DFT results

Calculations on a (110)-cut slab of magnesium difluoride (thickness ~10 Å, Cl replacing the outermost F atoms) with LDA yield a calculated lowest direct bandgap of 2.470 eV.
Calculations on a copper atom occupying a cadmium lattice site (CuCd) in Cd1 Mg2 Te4 Zn1 (Amm2) (1 out of 4) with DSH (remark: doubtful: the moment doesn't fit the electron count, so bands are partly filled on this k-mesh) yield a calculated largest E_g near the Fermi energy of 2.205 eV, a calculated energy separation between the highest filled and lowest empty states of 0.000 eV, a total magnetic moment per cell of 0.750 Bohr magnetons and a maximum site-projected spin moment of 0.103 Bohr magnetons.
With vdW-DF-cx, we obtain for the (110) facet of Hg2CuTi-type Mn2CoGe (thickness t = 4.0 Å) a work function φ of 4.12 eV.
Calculations on a chlorine atom occupying a selenium lattice site (ClSe) in ordered MgSe0.5Te0.5 (R3m) (1 out of 16) with r²SCAN yield an a of 4.397 angstrom, a unit-cell parameter c of 21.52 angstrom, a doped-site bond distance d_avg, averaged over the 4 nearest neighbours of 2.765 angstrom and a relative change in mean atomic volume of 0.463 %.
With GFN1-xTB (tight binding), we obtain for CaPb7Se8 (Fmm2) (close pair) (remark: doubtful: the cells may differ in a second way, such as a distortion that only some of them made, so their differences needn't come from the stated change) a pairwise interaction energy ΔE_int (positive = repulsive) of -0.082 eV.
With HSE06, we obtain for the neutral hydrogen interstitial (H_i) in Cs1 F6 Ga1 Sn1 (P1) (cell size N_atoms = 27) a calculated largest E_g near the Fermi energy of 2.120 eV, a calculated energy separation between the highest filled and lowest empty states of 1.923 eV, a total magnetic moment per cell of 1 Bohr magnetons and a maximum site-projected spin moment of 0.224 Bohr magnetons.
With LAK, we obtain for a neutral tin-on-silver antisite (SnAg) in Ag1 Mg1 Sn1 (F-43m) (cell size N_atoms = 24) a DOS near E_F (about ±0.4 eV) of 0.306 states/eV per atom.
Calculations on the (11-20) facet of C2 Nb3 P2 Ti1 (P3m1) (thickness t = 6.5 Å) with r²SCAN+SOC (remark: doubtful: it includes the strain energy of another functional's geometry) yield a surface energy σ of 2.58 J/m2.
Calculations on the (110) surface of Mg4Rh5Ge (P4/mmm) (4.3 Å film) with r²SCAN yield a surface energy σ of 1.60 J/m2.
With WC, we obtain for the (110) facet of C2 W1 Y1 (Pnma) (thickness t = 4.3 Å) a calculated energy band gap of 0.00 eV.
With HSE06, we obtain for Hf3 Mo4 N4 Ti1 (I4mm) a calculated energy band gap of 0.00 eV.
With r²SCAN, we obtain for a neutral missing indium atom (VIn) (next to 3 As and 1 Sb) in Al1 As1 In1 Sb1 (Cm) (cell size N_atoms = 32) a calculated largest E_g near the Fermi energy of 0.596 eV and a calculated energy separation between the highest filled and lowest empty states of 0.000 eV.